Calculated properties

| Formula | Symmetry | Functional | Formation energy [eV per atom] |
|---|---|---|---|
| AlGa<sub>3</sub>PAs<sub>3</sub> | Pmm2, No. 25 | DFT (r2SCAN) | -0.52 |